Computed values

## the reaction Ti(CH3)Cp2* → Ti(CH3)(Cp)* + (Cp)* on Si-terminated C49-TiSi2(021) (axes a < c < b)
r2SCAN+rVV10//rev-vdW-DF2 results
remark: this method puts whole depositions too far uphill
reaction energy relative to isolated adsorbed species, without coadsorbate interactions: -0.56 eV

## Hf(CH$_3$O)* → Hf* + CH$_3$O* on the Hf/N-terminated HfN(100) surface
RPBE//rev-vdW-DF2 results
remark: this method puts whole depositions too far uphill
reaction energy relative to isolated adsorbed species, without coadsorbate interactions: 0.60 eV

## Ge(111):H with one H per top Ge, etch step (*Ge)SiI3 + I(g) → *Ge• + SiI4(g) (I• breaking the last Si-Ge back bond, from the Si side), 1.25 nm² supercell
RPBE//r2SCAN+rVV10 results
remark: not checked against measurements; its electronic state is in doubt; without the halogen atom's spin-orbit coupling
E$_{rxn}$, isolated reactants to isolated products: -1.45 eV
final-state energy before desorption, relative to the separated reactants: -1.19 eV

## hydroxylated rutile SnO2(110), with 4.7 terminal OH and 4.7 bridging OH per nm², reaction O-H* + InMe3 → O-InMe2* + CH4 (first ligand exchange), 1.29 nm² cell
r2SCAN+rVV10 results
remark: not checked against measurements; other bonds change too; sensitive to the slab's thickness
energy of reaction between isolated reactants and isolated products: -2.23 eV
product-complex energy relative to the separated reactants (products adsorbed, not yet desorbed): -2.41 eV
E$_{des}$ of the gaseous product: 0.18 eV

## amorphous GeS2, reaction Ge-S + HCl → Ge-Cl + H-S of one molecule with one Ge-S bond, lowest found in a search over such bonds
PBE0-D3(BJ) on r2SCAN+rVV10 geometries results
remark: the same calculation in r2SCAN+rVV10 missed its lab check on reaction energies; a learned potential made the glass; includes a settling of the glass itself
energy of the product minus that of the free molecule plus the empty glass: -1.35 eV

## reaction Ni(CO)* → Ni* + CO* on Al/Ni-terminated NiAl(110) precovered with 4.3 Al(CH$_3$) per nm², supercell area of 0.94 nm²
RPBE//rev-vdW-DF2 results
remark: this method puts whole depositions too far uphill
reaction energy relative to isolated adsorbed species, without coadsorbate interactions: 0.60 eV

## CH$_2$CCHCCH* dissociation to CHCCHCCH* + H* at the (100) surface of iridium
rev-vdW-DF2 results
remark: not checked against measurements
reaction energy relative to isolated adsorbed species, without coadsorbate interactions: -0.06 eV

## elementary step Si$_3$H$_8$* → SiH$_3$SiH$_2$SiH$_2$* + H* on the Si termination of tetragonal WSi$_2$(112) at 12.9 nm⁻² O precoverage, supercell area of 1.24 nm²
r2SCAN+rVV10//rev-vdW-DF2 results
remark: not checked against measurements; the surface itself rearranges; it may split as it lands; may include a further rebuilding of the surface
reaction energy relative to isolated adsorbed species, without coadsorbate interactions: -0.45 eV

## reaction AlH(CH3)2* → Al(CH3)2* + H* on Al-terminated γ-TiAl(110) precovered with 17.5 Al per nm², supercell area of 1.37 nm²
rev-vdW-DF2 results
remark: this method puts whole depositions too far uphill; an adsorbed state may be short-lived
reaction energy relative to isolated adsorbed species, without coadsorbate interactions: 0.31 eV

## fluorine-passivated Si$_{0.5}$Ge$_{0.5}$(100)-2×1 surface with a single F bonded to every dimer atom, etch step (*Si)GeF3 + HF(g) → *SiH + GeF4(g) (HF breaking the last Ge-Si back bond; once the site has reacted with 2 F2), at the Ge that starts bonded to F at 1.70, F at 1.76, F at 1.76, F at 2.27 and Si at 2.37 Å, whose 2.37 Å bond breaks, 1.22 nm² cell
rev-vdW-DF2//r2SCAN+rVV10 results
remark: not checked against measurements; may include the relief of strain in an etched pit; one random arrangement of the alloy; other bonds change too
E(separated products) − E(separated reactants): 0.22 eV
adsorbed product complex energy with respect to the isolated reactants: -0.19 eV
desorption energy of the gas-phase product: 0.41 eV

## Pt(111) surface reaction Pt(cod)* + O* → Pt(cyclo[CH$_2$CH$_2$CHCHCH$_2$CHCHCH])* + OH*, cod: 1,5-cyclooctadiene
RPBE//rev-vdW-DF2 results
remark: this method puts whole depositions too far uphill
reaction energy relative to isolated adsorbed species, without coadsorbate interactions: 0.76 eV

## bare Ta(110), reaction MoF6 → MoF5* + F* (dissociative adsorption), 1.23 nm² cell
r2SCAN+rVV10 results
remark: not checked against measurements; other bonds change too; the path was followed in a higher electronic state
reaction energy with the separated reactants as the zero of energy, to the product: -4.22 eV